r²SCAN gives CdHgZnTe$_{3}$ (Pmm2) a harmonic mean of the directional hole effective masses of 0.138 m0.
r2SCAN+D3(BJ) predicts that MgZnGe$_{2}$O$_{6}$ (C2/c) (remark: doubtful) has a harmonic mean of the directional hole effective masses of 2.438 m0.
SG4 gives CaZnMo2O8 (I-4) (remark: doubtful) a harmonic mean of the directional hole effective masses of 2.053 m0.
LDA gives PdAs$_{2}$ (palladium diarsenide) (C2/c) (remark: doubtful: the gap is so narrow that the bands may be inverted) a harmonic mean of the directional hole effective masses of 0.188 m0.
TASK gives Cd$_{3}$Hg$_{3}$S$_{4}$Se$_{2}$ (P3m1) a harmonic mean of the directional hole effective masses of 0.303 m0.
GGA-PBEsol predicts that KAlC2O6 (R-3) (remark: doubtful) has a harmonic mean of the directional hole effective masses of 3.934 m0.
MS2 predicts that BaSrCa$_{2}$P$_{2}$O (I4mm) has a harmonic mean of the directional hole effective masses of 0.364 m0.
GGA-PBEsol gives NaAgYInI6 (R3) a harmonic mean of the directional hole effective masses of 1.652 m0, a Hill shear modulus of 4.85 GPa, a modulus of elasticity (Hill average) of 13.35 GPa, a C$_{11}$ of 24.47 GPa, a C$_{12}$ of 14.06 GPa and a C$_{13}$ of 15.04 GPa.
r²SCAN predicts that LuSbO$_{4}$ (I4$_{1}$/a) (remark: doubtful) has a harmonic mean of the directional hole effective masses of 3.127 m0.
r²SCAN predicts that KAg$_{2}$YCl$_{6}$ (R$\bar{3}$) (remark: doubtful) has a harmonic mean of the directional hole effective masses of 3.993 m0.
GGA-PBEsol gives Na$_{3}$Ag$_{2}$AuC$_{6}$ (C2/m) a harmonic mean of the directional hole effective masses of 0.860 m0, a Hill shear modulus of 22.06 GPa, a modulus of elasticity (Hill average) of 56.82 GPa, an ω$_{max}$(Γ) of the simulation cell of 1988 cm-1, an energy relative to the composition-weighted average of NaAgC$_{2}$ and NaAuC$_{2}$ in their P4/mmm forms of -1.726 meV per atom and a ν$_{H}$ of 0.288.
mBJ gives Rb$_{2}$PbSe$_{2}$O$_{8}$ (R$\bar{3}$m) a harmonic mean of the directional hole effective masses of 3.211 m0.
mBJ gives AgIn$_{2}$PSe$_{2}$ (I$\bar{4}$m2) a harmonic mean of the directional hole effective masses of 0.375 m0.
r2SCAN+SOC gives AcGaF$_{6}$ (R$\bar{3}$m) (remark: doubtful) a harmonic mean of the directional hole effective masses of 2.635 m0.
HSE gives Lu$_{2}$BiPO$_{6}$ (R3m) (remark: doubtful) a harmonic mean of the directional hole effective masses of 5.787 m0.
r2SCAN+D3(BJ)-ATM predicts that RbNaAuBi (Ama2) (remark: doubtful) has a harmonic mean of the directional hole effective masses of 0.508 m0.
TASK predicts that CdHgZn2Te4 (I-4) has a harmonic mean of the directional hole effective masses of 0.213 m0.
HSE06+D3(BJ) gives GaAl$_{2}$Te$_{3}$ (C2/m) a harmonic mean of the directional hole effective masses of 0.426 m0, a Hill shear modulus of 17.59 GPa, a modulus of elasticity (Hill average) of 43.78 GPa and a ν$_{H}$ of 0.244.
HLE16 gives Pb5S2Se2Te (R3m) a harmonic mean of the directional hole effective masses of 0.262 m0.
r2SCAN+SOC gives GaAl$_{4}$N$_{2}$P$_{3}$ (I$\bar{4}$m2) (remark: doubtful: the gap is so narrow that the bands may be inverted) a harmonic mean of the directional hole effective masses of 0.335 m0.
LDA predicts that Bi$_{3}$SbS$_{4}$Br$_{4}$ (P1) has a harmonic mean of the directional hole effective masses of 0.985 m0.
r²SCAN gives NaPbCl$_{3}$ (Pm) (remark: doubtful) a harmonic mean of the directional hole effective masses of 1.604 m0.
r²SCAN gives Cs$_{3}$KH$_{4}$O$_{4}$ (P1) (remark: doubtful) a harmonic mean of the directional hole effective masses of 2.251 m0.
GGA-PBEsol gives CaTiV2O8 (I-4m2) a harmonic mean of the directional hole effective masses of 5.723 m0, a Hill shear modulus of 40.97 GPa, a modulus of elasticity (Hill average) of 112.4 GPa, a C$_{11}$ of 241.9 GPa and a C$_{12}$ of 70.62 GPa.
rVV10 predicts that PbB$_{2}$S$_{2}$OF$_{2}$ (Cm) (remark: doubtful) has a harmonic mean of the directional hole effective masses of 1.130 m0.
LDA (VWN) gives Tl$_{3}$FBr$_{2}$ (Immm) a harmonic mean of the directional hole effective masses of 0.512 m0.
GGA-PBEsol gives CdInGaTe4 (I-4) a harmonic mean of the directional hole effective masses of 0.180 m0, a Hill shear modulus of 16.43 GPa, a modulus of elasticity (Hill average) of 41.46 GPa, a C$_{11}$ of 42.87 GPa and a C$_{12}$ of 23.09 GPa.
GGA-PBEsol predicts that TiRhAs (F-43m) has a harmonic mean of the directional hole effective masses of 0.590 m0, a Hill shear modulus of 59.92 GPa, a modulus of elasticity (Hill average) of 161.2 GPa, a C$_{11}$ of 229.2 GPa and a C$_{12}$ of 145.1 GPa.
GGA-PBEsol predicts that CsCuTe (P-6m2) has a harmonic mean of the directional hole effective masses of 0.252 m0, a Hill shear modulus of 18.46 GPa, a modulus of elasticity (Hill average) of 46.49 GPa, a C$_{11}$ of 74.71 GPa and a C$_{12}$ of 30.98 GPa.
LDA gives MgZn3O2S2 (Pmm2) (remark: doubtful) a harmonic mean of the directional hole effective masses of 0.559 m0.
r2SCAN+D3(BJ) gives In$_{2}$Ga$_{2}$S$_{3}$Te (Cm) a harmonic mean of the directional hole effective masses of 0.366 m0 and an ω$_{max}$(Γ) of the simulation cell of 331.9 cm-1.
r²SCAN gives YInOSe$_{2}$ (P4/nmm) (remark: doubtful) a harmonic mean of the directional hole effective masses of 0.565 m0.